Computed values

formula  symmetry  theory  minimum principal CTE α_min at 300 K (r2SCAN) [ppm/°C]  maximum directional CTE α_max (r2SCAN, 300 K) [ppm/°C]
AlRhO3  P6_3/mmc, #194  r2SCAN meta-GGA  2.5  8.9